CdCu₄Sc (space group F4̄3m) (-1.2% biaxial strain parallel to (110)) was studied in GGA-PBEsol, where its density of states within about 0.2 eV of the Fermi level equals 0.505 states/eV per atom, its energy relative to the unstrained cell equals 3.141 meV/atom and its mean in-plane stress, positive in tension equals -3.045 GPa.

Within r2SCAN+SOC, OsLaH₆ (space group R3̄m) is found to have a density of states within about 0.2 eV of the Fermi level of 0.139 states/eV per atom, a largest spin moment on one atom of 0.808 μB and a largest orbital moment on one atom, in size of 0.006 μB.